When a C atom (in C2H5; bonded to 2 H and C, and to Si of the surface) of reacted ZnEt2 (split into C2H5Zn (on N and Si) and C2H5 (on Si)) on bare β-Si3N4(0001) (coverage 0.67 per nm²) is calculated with HSE06 ΔSCF on r2SCAN+rVV10 geometries (remark: its lab check passed, but had no case like this; the surface is metastable, as it has a lower form; other products may be lower), the C 1s binding energy (referenced to the vacuum level of the adsorbate-free surface, calibrated to one measured line) is 289.02 eV.

When a C atom (bonded to 3 H and Si; C-Si 1.85 Å) of intact adsorbed SiMe2(NMe2)2 on dehydrated a-SiO2 (strained, exposed Si sites, 1.4 free OH nm⁻²) (θ = 0.69 nm⁻²) is calculated with PBEsol ΔSCF on r2SCAN+rVV10 geometries (remark: its lab check passed, but had no case like this; one small patch, and a learned potential made the glass; the surface is metastable, as it has a lower form), the C 1s binding energy (referenced to the vacuum level of the adsorbate-free surface, calibrated to one measured line) is 290.75 eV.

We ran RPBE ΔSCF on r2SCAN+rVV10 geometries on a C atom (in C2H5; bonded to 2 H and C, and to 3 Ru of the surface; one of 2 alike) of the adsorbed product of the step ZnEt* → Zn* + Et* (earlier: ZnEt2 dissociates at its bond to Et) on clean Ru(0001) surface (θ = 0.99 nm⁻²) (remark: its lab check passed, but had no case like this; the product may have lower forms) and found that its carbon 1s electron binding energy below the Fermi level after calibration against a single experimental peak is 284.48 eV.

When a C atom (bonded to 2 H, C and Ga; one of 3 alike) of intact adsorbed GaEt3 on clean Cu(111) surface (θ = 1.14 nm⁻²) is calculated with RPBE ΔSCF on r2SCAN+rVV10 geometries (remark: its lab check passed, but had no case like this), the carbon 1s electron binding energy below the Fermi level after calibration against a single experimental peak is 283.05 eV.

When a C atom (bonded to 3 H and C) of intact adsorbed EtSH on pristine NiAl (110) facet (θ = 1.08 nm⁻²) is calculated with RPBE ΔSCF on r2SCAN+rVV10 geometries (remark: its lab check passed, but had no case like this; the hole is probably overscreened in this small cell; a charge-transfer final state, so the main line may lie higher), the carbon 1s electron binding energy below the Fermi level after calibration against a single experimental peak is 285.85 eV.

When a C atom (bonded to 2 H, O and C; one of 4 alike) of gaseous tetraethoxotitanium (Ti(OEt)4) (molecule in vacuo) is calculated with RPBE ΔSCF on r2SCAN+rVV10 geometries, the C 1s XPS binding energy on the vacuum scale with single-line experimental calibration is 291.70 eV and the ΔBE(C 1s) vs. gas-phase CH4 (reference C bonded to 4 H) is 0.86 eV.

When a C atom (in C3H7Cl2Si; bonded to 3 H and C) of reacted Si(nPr)Cl3 (split into C3H7Cl2Si (on Ti) and Cl (on Ti)) on pristine TiN (100) facet (θ = 0.86 nm⁻²) is calculated with r2SCAN ΔSCF on r2SCAN+rVV10 geometries (remark: its lab check passed, but had no case like this; other products may be lower), the carbon 1s electron binding energy below the Fermi level after calibration against a single experimental peak is 285.38 eV.

We ran HSE06 ΔSCF on r2SCAN+rVV10 geometries on a C atom (in C6H18HfN3; bonded to 3 H and N; one of 6 alike) of the adsorbed product of the step Ge-H* + Hf(NMe2)4 → Ge-Hf(NMe2)3* + HNMe2 on Ge(100)-(2×1), with one H on each dimer atom (coverage 0.78 per nm²) (remark: its lab check passed, but had no case like this; the product may have lower forms) and found that its C 1s binding energy (referenced to the vacuum level of the adsorbate-free surface, calibrated to one measured line) is 290.89 eV.

When a C atom (in C5MoO5; bonded to O and Mo, and to Mo of the surface) of reacted Mo(CO)6 (split into C5MoO5 (on Mo and O) and CO (on Mo)) on Mo(110) slab with a p(2×1) array of O adatoms in threefold-coordinated hollows (½ monolayer) (θ = 0.89 nm⁻²) is calculated with RPBE ΔSCF on r2SCAN+rVV10 geometries (remark: its lab check passed, but had no case like this; other products may be lower), the carbon 1s electron binding energy below the Fermi level after calibration against a single experimental peak is 285.53 eV.

We ran PBEsol ΔSCF on r2SCAN+rVV10 geometries on a C atom (in C3H9Si; bonded to 3 H and Si; one of 2 alike) of reacted SiHMe3 (split into C3H9Si (on Si and Ti) and H (on Si and Ti)) on clean C54-TiSi2(001) (θ = 0.64 nm⁻²) (remark: its lab check passed, but had no case like this; the thin slab distorts; the surface is metastable, as it has a lower form; other products may be lower) and found that its carbon 1s electron binding energy below the Fermi level after calibration against a single experimental peak is 284.44 eV.

We ran r2SCAN ΔSCF on r2SCAN+rVV10 geometries on a C atom (in C5MoO5; bonded to O and Mo; one of 3 alike) of reacted Mo(CO)6 (split into C5MoO5 (on W) and CO (on W)) on bare W(110) (coverage 0.88 per nm²) (remark: its lab check passed, but had no case like this; other products may be lower) and found that its carbon 1s electron binding energy below the Fermi level after calibration against a single experimental peak is 285.87 eV.

When a C atom (bonded to 3 H and C) of intact adsorbed EtCOOH on amorphous HfO2 with 6.7 OH per nm² (coverage 0.84 per nm²) is calculated with r2SCAN ΔSCF on r2SCAN+rVV10 geometries (remark: its lab check passed, but had no case like this; one small patch, and a learned potential made the glass), the C 1s binding energy (referenced to the vacuum level of the adsorbate-free surface, calibrated to one measured line) is 290.18 eV.

We ran HSE06 ΔSCF on r2SCAN+rVV10 geometries on a C atom (in C2H6N; bonded to 3 H and N; one of 2 alike) of reacted SiH(NMe2)3 (split into C4H13N2Si (on Al and N) and C2H6N (on Al)) on pristine AlN (10-10) facet (θ = 1.08 nm⁻²) (remark: its lab check passed, but had no case like this; other products may be lower) and found that its C 1s binding energy (referenced to the vacuum level of the adsorbate-free surface, calibrated to one measured line) is 290.11 eV.

We ran RPBE ΔSCF on r2SCAN+rVV10 geometries on a C atom (bonded to 3 H and C; one of 4 alike) of gaseous (diisopropylamino)silane (SiH3(NiPr2)) (molecule in vacuo) and found that its C 1s XPS binding energy on the vacuum scale with single-line experimental calibration is 290.28 eV and its ΔBE(C 1s) vs. gas-phase CH4 (reference C bonded to 4 H) is -0.56 eV.

When a C atom (bonded to H, C and N; the lower in binding energy of 2 such) of gaseous imidazole (molecule in vacuo) is calculated with r2SCAN ΔSCF on r2SCAN+rVV10 geometries, the C 1s XPS binding energy on the vacuum scale with single-line experimental calibration is 290.84 eV, the ΔBE(C 1s) vs. gas-phase CH4 (reference C bonded to 4 H) is 0.00 eV, the C 1s XPS shift due to initial-state effects, relative to C with 4 bonded H neighbors in CH4 vapor is 0.95 eV and the final-state term of ΔBE(C 1s) vs. gas-phase CH4 (reference C bonded to 4 H) is -0.95 eV.

We ran r2SCAN ΔSCF on r2SCAN+rVV10 geometries on a C atom (bonded to H, N and C; C-N 1.35 Å, C-C 1.40 Å) of intact adsorbed pyrrole on bare alpha-Al2O3 (0001) (θ = 0.73 nm⁻²) and found that its C 1s binding energy (referenced to the vacuum level of the adsorbate-free surface, calibrated to one measured line) is 290.98 eV.

When a C atom (in C14H17Ru; bonded to 3 H and C; 3.3 Å above the adsorbate-free surface's top heavy atom) of reacted Ru(EtCp)2 (split into C14H17Ru (on Ir) and H (on Ir)) on clean Ir(111) surface (θ = 0.98 nm⁻²) is calculated with PBEsol ΔSCF on r2SCAN+rVV10 geometries (remark: its lab check passed, but had no case like this; other products may be lower), the carbon 1s electron binding energy below the Fermi level after calibration against a single experimental peak is 284.26 eV.

When a C atom (bonded to 2 H, C and As; one of 3 alike) of gaseous triethylarsine (AsEt3) (molecule in vacuo) is calculated with HSE06 ΔSCF on r2SCAN+rVV10 geometries (remark: its lab check passed, but lacked some of these elements), the C 1s XPS binding energy on the vacuum scale with single-line experimental calibration is 289.98 eV and the ΔBE(C 1s) vs. gas-phase CH4 (reference C bonded to 4 H) is -0.87 eV.

When a C atom (bonded to 3 H and C; one of 5 alike) of gaseous trimethoxo(pentamethylcyclopentadienyl)titanium (Ti(C5Me5)(OMe)3) (molecule in vacuo) is calculated with PBEsol ΔSCF on r2SCAN+rVV10 geometries, the C 1s XPS binding energy on the vacuum scale with single-line experimental calibration is 290.35 eV and the ΔBE(C 1s) vs. gas-phase CH4 (reference C bonded to 4 H) is -0.49 eV.

We ran PBEsol ΔSCF on r2SCAN+rVV10 geometries on a C atom (bonded to 3 H and Ga; one of 2 alike) of intact adsorbed GaMe3 on bare NiSi(010), in the setting Pnma, whose b is the shortest axis (coverage 0.89 per nm²) (remark: its lab check passed, but had no case like this; the thin slab distorts; the surface is metastable, as it has a lower form; at best metastable, as a reacted form is lower) and found that its carbon 1s electron binding energy below the Fermi level after calibration against a single experimental peak is 283.25 eV.

When a C atom (in C11H21O2; bonded to H, O and 2 C) of reacted 2,2,6,6-tetramethyl-3,5-heptanedione (enol) (turned into C11H21O2 (with H from the slab, on Si)) on Si(100)-(2×1), with one H on each dimer atom (coverage 0.42 per nm²) is calculated with PBEsol ΔSCF on r2SCAN+rVV10 geometries (remark: its lab check passed, but had no case like this; other products may be lower), the C 1s binding energy (referenced to the vacuum level of the adsorbate-free surface, calibrated to one measured line) is 290.78 eV.

When a C atom (bonded to 3 H and Si; one of 2 alike) of intact adsorbed SiMe2(NMe2)2 on bare a-InGaZnO4 (θ = 0.86 nm⁻²) is calculated with r2SCAN ΔSCF on r2SCAN+rVV10 geometries (remark: its lab check passed, but had no case like this; one small patch, and a learned potential made the glass), the C 1s binding energy (referenced to the vacuum level of the adsorbate-free surface, calibrated to one measured line) is 290.75 eV.